Compound & System & Functional & Remark & Result \\
\hline
shorted metal-ferroelectric-metal structure of Pca2_1 Hf$_{0.5}$Zr$_{0.5}$O$_2$(111) with Ru(0001) as top and bottom electrodes & 6 cation planes thick, ordered alloy, hcp Ru strained to fit the film, abrupt single-domain model, polarization counted from cubic fluorite, with 1/2 N added for each outermost cation at its top interface, polarized away from the top interface, at the interface that the polarization points toward & r2SCAN+rVV10 & not checked against measurements & areal density of O(film)–Ru(electrode) contacts 6.6 per nm²; shortest distance from a film oxygen atom to an electrode ruthenium atom 2.05 Å; ⟨d⟩ of O(film)–Ru(electrode) contacts 2.09 Å; areal density of Zr(film)–Ru(electrode) contacts 17.7 per nm²; shortest distance from a film zirconium atom to an electrode ruthenium atom 2.96 Å; ⟨d⟩ of Zr(film)–Ru(electrode) contacts 3.41 Å \\
(001)-oriented SrRuO$_3$/P4mm-PbTiO$_3$/SrRuO$_3$ heterostructure with RuO$_2$-terminated electrodes under short-circuit boundary conditions & 17 cation planes thick, ending in PbO, cubic perovskite SrRuO3 strained to fit the film, abrupt single-domain model, with Ba in place of all the outermost cations at its top interface, polarized toward the top interface, at the interface that the polarization points toward & r2SCAN+rVV10 & not checked against measurements & areal density of O(film)–Ru(electrode) contacts 6.6 per nm²; shortest distance from a film oxygen atom to an electrode ruthenium atom 2.15 Å; ⟨d⟩ of O(film)–Ru(electrode) contacts 2.15 Å; areal density of Ba(film)–O(electrode) contacts 26.6 per nm²; shortest distance from a film barium atom to an electrode oxygen atom 2.73 Å; ⟨d⟩ of Ba(film)–O(electrode) contacts 2.73 Å \\
(001)-oriented SrRuO$_3$/P4mm-BaTiO$_3$/SrRuO$_3$ heterostructure with RuO$_2$-terminated electrodes under short-circuit boundary conditions & 17 cation planes thick, ending in BaO, at -1% biaxial strain, cubic perovskite SrRuO3 strained to fit the film, abrupt single-domain model, at the interface that the polarization points toward & r2SCAN+rVV10 & not checked against measurements & areal density of O(film)–Ru(electrode) contacts 6.5 per nm²; shortest distance from a film oxygen atom to an electrode ruthenium atom 2.09 Å; ⟨d⟩ of O(film)–Ru(electrode) contacts 2.09 Å; areal density of Ba(film)–O(electrode) contacts 26.0 per nm²; shortest distance from a film barium atom to an electrode oxygen atom 2.79 Å; ⟨d⟩ of Ba(film)–O(electrode) contacts 2.79 Å \\